DFT results

compound  symmetry  case  functional  N(E) within ~0.2 eV of EF [states/eV per atom]
CuAg3(100) slab  P4/nmm, #129  t_film = 5.7 Å  GGA-PBEsol  0.291